Formula, Space group, Case, Functional, Remark, Result
GaSrGeH(10-10) slab, P3m1, "GaH termination above Ge, from the bulk band edges", DFT (r2SCAN), -, CBM depth below vacuum 4.3 eV
RbZn2(HPO4)(PO4), P-1, "Li on Zn's site, site 2i at 0.31 0.39 0.89", r2SCAN with HSE06 band edges, further charges may be stable, "ZPL energy for electron capture by the 0 charge state 3.95 eV; Franck-Condon shift dFC for capture of an electron by a center of charge 0 1.46 eV; mean energy of the phonons coupled to electron capture by a center of charge 0 82 meV; Huang–Rhys factor S (lower bound, electron capture, q = 0) 17.8; configuration-coordinate crossing-point barrier for electron capture by the 0 charge state 1.06 eV; emission maximum assuming radiative electron capture by a center of charge 0 2.49 eV"
Bi4Ti3O12, Pc, "Pb on Bi's site, site 2a at 0.45 0.25 0.74", DD-RSH-CAM, -, ε(+/-) − Ev 1.41 eV; Ec − ε(+/-) 2.98 eV
MgZnSeS, R3m, Se vacancy, r2SCAN with HSE06 band edges, -, ε(2+/0) − Ev 1.71 eV; Ec − ε(2+/0) 1.32 eV; ε(0/-) − Ev 2.76 eV; Ec − ε(0/-) 0.26 eV; ε(-/2-) − Ev 2.84 eV; Ec − ε(-/2-) 0.18 eV